Calculated properties

compound & symmetry & functional & reflectance (450 nm) [%] & reflectance (550 nm) [%] & reflectance (633 nm) [%] & reflectance (650 nm) [%] \\
\hline
Al$_2$Cu$_2$PtNiTi$_2$ & P$\bar{4}$m2 & DFT (r2SCAN) & 41 & 43 & 49 & 49 \\
Fe$_2$HfSc & Fm$\bar{3}$m & DFT (r2SCAN) & 44 & 55 & 59 & 58 \\
AlCuNi & Cmcm & DFT (r2SCAN) & 33 & 56 & 65 & 66 \\
W$_6$VNb & Cmmm & DFT (r2SCAN) & 53 & 55 & 59 & 60 \\